Formula  Symmetry  Functional  Computed band gap [eV]  experiment
Na2FeSnS4  I-4  HSE06  2.41  NaSn0.5Fe0.5S2 (alloy, trigonal, R-3m): band gap 1.5 eV (powder)
lithium borohydride  P42/nmc  r2SCAN+D4  6.28  -
KLi2AuO2  Pnnm  DD-r2SCANH with spin-orbit coupling  4.24  -
ReOF5  P-1  r2SCAN+rVV10  3.35  -
CsInSn2Se6  P1  r2SCAN+rVV10  1.70  CsInSn2Se6 (trigonal): band gap 1.78 eV
Tl2Y2SnS5  R3m  HSE06  0.72  -
CsVO2  Pnma  r2SCAN+U  1.17  -
LiNbN2  P3m1  r2SCAN  1.62  -